First-principles data

Crystal; Symmetry; Theory; Remark; Formation energy from the elements [eV atom⁻¹]
KNaSnPbBr6; R3; PBEsol; -; -1.28
TaVSi4; Cm; WC; doubtful: it includes the strain energy of another functional's geometry; -0.15
Sc5Co4Fe; P4/mmm; PET-OMat-S (machine-learned potential); -; -0.29
TiAg3Te4; P-43m; r2SCAN; -; -0.34
ordered Sb1.5As2.5Ga; R3m; LDA; -; 0.09
Pd2Au7; P-31m; MS1; -; -0.06
Ta2CdCl6; C2/m; LDA; doubtful: it includes the strain energy of another functional's geometry; -1.18
Re3S3SeTe2; Cm; HSE06+D3(BJ); doubtful: it includes the strain energy of another functional's geometry; -0.27
Mg4Hg2Se2TeS3; C2; SevenNet-0 (machine-learned potential); -; -0.86
Zr4CO3; Pm-3m; PBEsol; -; -2.15
ordered Ga0.8Al0.2N; I-4; PET-OMat-S+D3(BJ) (machine-learned potential); -; -0.80
InGeSb; Cm; optB88-vdW; doubtful: it includes the strain energy of another functional's geometry; 0.19
LiMg2Ir3Ni3Ga3; Imm2; AM05; doubtful: it includes the strain energy of another functional's geometry; -0.37
YNbGa; P4/nmm; OFR2; doubtful: it includes the strain energy of another functional's geometry; -0.45
Zn4CuSi; P4/mmm; r2SCAN+SOC; -; 0.08
Rb2AuH5; I4mm; PBEsol+SOC; doubtful: it includes the strain energy of another functional's geometry; -0.20